Simulation summary

compound; symmetry; case; functional; result; observed
chalcopyrite GaCuSe2; I-42d, No. 122; +1% equibiaxial strain in (100), other strain components zero; HSE; wavenumber of the lowest-lying optical phonon at the Brillouin zone centre (negative if imaginary) 64.98 cm^-1; -
TiMgCu2S2Se2; Fmm2, No. 42; -; GGA-PBEsol; wavenumber of the lowest-lying optical phonon at the Brillouin zone centre (negative if imaginary) 50.92 cm^-1; -
BaMgPd2Zn2; P-3m1; -; GAM; wavenumber of the lowest-lying optical phonon at the Brillouin zone centre (negative if imaginary) 42.10 cm^-1; -
HfTa2C3; Immm; -; GGA-PBEsol; wavenumber of the lowest-lying optical phonon at the Brillouin zone centre (negative if imaginary) 130.8 cm^-1; -
PdPtH6; R-3; -0.8% biaxial strain in the (10-10) plane; SevenNet-l3i5 (machine-learned potential); wavenumber of the lowest-lying optical phonon at the Brillouin zone centre (negative if imaginary) -430.3 cm^-1; -
Cu2In4SbPTe4; C222; -; GGA-PBEsol; wavenumber of the lowest-lying optical phonon at the Brillouin zone centre (negative if imaginary) 40.53 cm^-1; -
Ag2BaP2; I4/mmm, No. 139; -; MACE-MPA-0 (machine-learned potential); wavenumber of the lowest-lying optical phonon at the Brillouin zone centre (negative if imaginary) 53.63 cm^-1; -
Ru5MoSi4; P4/mmm, No. 123; -; GGA-PBEsol; wavenumber of the lowest-lying optical phonon at the Brillouin zone centre (negative if imaginary) 50.63 cm^-1; -
In3TeIS; P3m1, No. 156; -; GGA-PBEsol; "wavenumber of the lowest-lying optical phonon at the Brillouin zone centre (negative if imaginary) 41.76 cm^-1; ab-plane electron-phonon resistivity at 300 K 285.9 μΩ-cm; phonon-limited electrical resistivity ρc at 300 K 346.6 μΩ-cm; EPC constant λ 1.417; conduction-electron mean free path at 300 K 1.682 nm"; -
pyrite PtP2; -; -; GGA-PBEsol; "wavenumber of the lowest-lying optical phonon at the Brillouin zone centre (negative if imaginary) 126.3 cm^-1; direction-averaged lattice contribution to the thermal conductivity at 300 K 64.28 W/(m K); κl,avg (300 K, no isotope scattering) 67.72 W/(m K)"; thermal conductivity = 0.26 W/(cm K) (polycrystal, 300 K, hot-pressed)
Sr3AsCl3; Pm-3m, No. 221; -; GGA-PBEsol; "wavenumber of the lowest-lying optical phonon at the Brillouin zone centre (negative if imaginary) 59.57 cm^-1; average electronic part of the relative permittivity 4.544; long-wavelength refractive index n∞ averaged over polarisation directions 2.132; optical birefringence (extraordinary minus ordinary) 0.000"; -
Ba2As; I4/mmm, No. 139; biaxially strained by +3% in the (100) plane; r²SCAN; wavenumber of the lowest-lying optical phonon at the Brillouin zone centre (negative if imaginary) -38.14 cm^-1; -
NiRu2Nb; P4/mmm, No. 123; -; HSE03; wavenumber of the lowest-lying optical phonon at the Brillouin zone centre (negative if imaginary) 165.4 cm^-1; -
CaTiN2; I-42d; -; r²SCAN; "wavenumber of the lowest-lying optical phonon at the Brillouin zone centre (negative if imaginary) 157.2 cm^-1; average electronic part of the relative permittivity 6.354; long-wavelength refractive index n∞ averaged over polarisation directions 2.521; optical birefringence (extraordinary minus ordinary) -0.052"; -
Cu3Al; Imm2; -; PET-OMat-S (machine-learned potential); wavenumber of the lowest-lying optical phonon at the Brillouin zone centre (negative if imaginary) 103.8 cm^-1; -
K2YO6I; Fm-3m; +1% biaxial strain in the (001) plane; rVV10; wavenumber of the lowest-lying optical phonon at the Brillouin zone centre (negative if imaginary) 77.34 cm^-1; -
PdAu5; Cmmm; -; EAM (force field); wavenumber of the lowest-lying optical phonon at the Brillouin zone centre (negative if imaginary) 69.95 cm^-1; -
ZrVS4; Cm; on the lattice of ZrMoS4; rVV10; wavenumber of the lowest-lying optical phonon at the Brillouin zone centre (negative if imaginary) 85.76 cm^-1; -
Zn2NiFe; P4/mmm, No. 123; -; GGA-PBEsol; wavenumber of the lowest-lying optical phonon at the Brillouin zone centre (negative if imaginary) 144.4 cm^-1; -
Al4Ga; I4/m; -; DFT-LDA; wavenumber of the lowest-lying optical phonon at the Brillouin zone centre (negative if imaginary) 133.4 cm^-1; -
ordered CdS0.4Te0.6; I-4m2, No. 119; -; MACE-MPA-0 (machine-learned potential); wavenumber of the lowest-lying optical phonon at the Brillouin zone centre (negative if imaginary) 27.92 cm^-1; -
LuSi; Cmcm, No. 63; -; GGA-PBEsol; wavenumber of the lowest-lying optical phonon at the Brillouin zone centre (negative if imaginary) 109.9 cm^-1; -
Ni3Cu; I4/mmm; -; MACE-MPA-0 (machine-learned potential); wavenumber of the lowest-lying optical phonon at the Brillouin zone centre (negative if imaginary) 176.0 cm^-1; -
TiN; P-6m2, No. 187; lattice fixed to that of MoN; HSE; wavenumber of the lowest-lying optical phonon at the Brillouin zone centre (negative if imaginary) 394.6 cm^-1; -